1. Al4 Cu1 Pt2 (I4/mmm), fixed Co2CuAl4 cell: PBEsol computed E_gap 0.00 eV